TiSnSe4 in P-3m1, Ta substituting for Ti, 1 in 6; rVV10; substitution energy E_sub: 1.08 eV
monoclinic ScAl₂B₃N₆ in Cm, monoclinic, substitutional Sn impurity at the Al site (site 2 of 2), 1 out of 6; GAM (remark: doubtful: it includes the strain energy of another functional's geometry); substitution energy E_sub: 4.99 eV
tetragonal Cu₂CrSe₄ (copper chromium selenide) in P4̄2m, tetragonal, substitutional Ga impurity at the Cr site, 1 out of 4; r2SCAN+rVV10; substitution energy E_sub: 1.53 eV
BaSF in C2/m, Cs substituting for Ba, 1 in 8; r2SCAN meta-GGA; substitution energy E_sub: 3.65 eV